Calculations on a Zn atom (neighbours O at 1.91, 1.94 and 1.97 Å; H at 1.67 Å; nearest metal Zn at 2.82 Å; 1.67 Å from the defect) at an O vacancy holding two H (charge +2; as one H on metal and a hydroxyl; the missing O was bonded to 1 In and 3 Zn; nearest metals Zn at 1.9 Å, Zn at 2.0 Å, Zn at 2.4 Å, In at 2.6 Å and Ga at 3.1 Å) in amorphous In-Ga-Zn oxide (In:Ga:Zn = 1:1:4) with HSE06 on r2SCAN geometries (remark: such values missed their lab check; a learned potential made the glass) yield a nuclear quadrupole coupling constant C_Q of ⁶⁷Zn of 6.5 MHz and a quadrupole asymmetry parameter η of 0.50.
Calculations on monoclinic Hf0.5Zr0.5O2 (P21/c) alloyed with Sn at 6.25% of the metal sites (fully relaxed, single Hf15Zr15Sn2O64 SQS) with HSE06 on r2SCAN+rVV10 geometries (remark: not checked against measurements) yield an energy relative to the polar o-phase (Pca2_1) of -61.2 meV per formula unit.
With scalar-relativistic MP2, we obtain for the isolated neutral Mg–Cr diatomic system (lowest-energy state found, zero impact parameter, as a function of c.m. collision energy) (remark: not checked against measurements) an apsis of the collision at 1 eV of 2.120 Å, an apsis of the collision at 3 eV of 1.849 Å, an apsis of the collision at 10 eV of 1.487 Å, an apsis of the collision at 30 eV of 1.179 Å, an apsis of the collision at 100 eV of 0.896 Å and an apsis of the collision at 300 eV of 0.634 Å.
With r2SCAN+rVV10, we obtain for the reaction Ru(PhEt)(Et-chd) → Ru(PhEt)* + Et-chd* (Ru(PhEt)(Et-chd) = (1-ethyl-1,4-cyclohexadiene)(ethylbenzene)ruthenium) at a full inhibitor layer of acetic acid (bound by AcOH → C2H3O2* + ½ H2; 5.6 per nm²), less one molecule per cell, on bare TiN(100) surface (A = 1.78 nm² per cell) (remark: not checked against measurements) a reaction energy to the adsorbed products, relative to the separated reactants of -0.96 eV.
With rev-vdW-DF2//r2SCAN+rVV10, we obtain for the reaction GeCl2(g) → GeCl2* (addition to dangling bonds; the Ge atom bridges the two sites) at neighbouring atoms of two dimers in one row (bare Si and bare Si) on clean Si(001)-2×1 (2.36 nm² cell) (remark: not checked against measurements; a state with two lone dangling bonds may have a lower, spin-polarized form) a reaction energy from separated reactants to product of -1.47 eV.
With PBEsol on rescaled r2SCAN geometries, we obtain for a free-standing 0.68 nm thick (100) film of Mo-Al compound Mo3Al (Pm-3n) (5-atomic-layer slab, Al/Mo termination on both surfaces, T = 300 K, transport along the higher-conductivity in-plane <100> direction) (remark: not checked against measurements; functionals differ widely on its moments) a G_ball/W of 7.38 G₀/nm, a ballistic conductance per unit area of 0.846 ×10¹⁵ S/m², a ratio of ballistic conductance per cross-sectional area to that of the bulk of 1.52 and a conductivity ratio σ/σ_bulk assuming equal, constant relaxation times of 1.62.
With r2SCAN+rVV10//rev-vdW-DF2, we obtain for the reaction MoH2(EtCp)2(g) + 2 NH3(g) → Mo(s) + 6 C2H4(g) + 2 HCN(g) (remark: this method missed its lab check, putting depositions too far uphill) a reaction energy without zero-point or thermal corrections of 7.17 eV, a free energy of reaction, ΔG_r, at 200 °C and a partial pressure of 1 bar for each gas of 2.61 eV, a free energy of reaction, ΔG_r, at 300 °C and a partial pressure of 1 bar for each gas of 1.74 eV and a free energy of reaction, ΔG_r, at 400 °C and a partial pressure of 1 bar for each gas of 0.88 eV.
Calculations on (cyclopentadienyl)tris(dimethylamido)hafnium adsorbed on a full inhibitor layer of trimethoxy(propyl)silane (bound by Si(nPr)(OMe)3 → SiC5H13O2* + CH2O* + ½ H2; 2.0 per nm²) on bare W(110) surface (A = 1.48 nm² per cell) with rev-vdW-DF2//r2SCAN+rVV10 (remark: not checked against measurements) yield an adsorption energy of the intact molecule, negative when bound of -0.82 eV.
Calculations on thermal ALD of Rh on Rh(111) using Rh(EtCp)(COD) followed by CH3OH (doses: 10 Pa for 2 s then 100 Pa for 10 s, with 5 s purges, cod: 1,5-cyclooctadiene) with a mean-field microkinetic model on RPBE//rev-vdW-DF2 (worse than guessing on published processes) (remark: this model missed its lab check; the model has no sink for the precursor's carbon, so any that stays limits growth; no growth of Rh; that may be false, as this functional puts deposition too far uphill) yield a net Rh gain per ALD cycle at a substrate temperature of 100 °C of 0.00 atoms/nm², a net Rh gain per ALD cycle at a substrate temperature of 200 °C of 0.00 atoms/nm², a net Rh gain per ALD cycle at a substrate temperature of 300 °C of 0.00 atoms/nm² and a net Rh gain per ALD cycle at a substrate temperature of 400 °C of 0.00 atoms/nm².
Calculations on Ge on Si's site at the double Shockley stacking fault (6,2) on (0001) in silicon carbide (P6_3mc) (polytype 4H, Zhdanov indices listed towards the silicon face, defect charge 0, with respect to its h site in the unfaulted crystal) with HSE06 on r2SCAN geometries (VASP) (remark: not checked against measurements) yield a segregation energy E_seg (negative if favorable) in locally cubic stacking, 0.9 Å from the fault center on the anion-face side of 0.018 eV and a site energy ΔE in a cubic stacking environment, 1.6 Å from the centre of the planar defect towards the cation-terminated face of 0.018 eV.
With ωB97X-D3(BJ), we obtain for gaseous Mo(NH2)Cl4 a net dipole moment of 2.64 D.
With LAK on r2SCAN geometries, we obtain for a Zn atom (neighbours O at 1.97, 1.97, 2.01 and 2.13 Å; H at 1.83 Å; nearest metal Ga at 2.85 Å; 1.83 Å from the defect) at interstitial H (charge 0; as H on metal; nearest metals Zn at 1.8 Å, Zn at 2.3 Å, Ga at 2.5 Å, Ga at 2.9 Å and Ga at 3.1 Å) in amorphous gallium zinc oxide with an atomic Ga:Zn ratio of 5:1 (remark: a learned potential made the glass; this form is never the stable one in HSE06) an atomic s spin population ρ_s in the PAW sphere of -0.008 electrons, a p-projected spin density integrated over the atomic PAW sphere of 0.002 electrons and a d spin density integrated over the atom's PAW sphere of 0.055 electrons.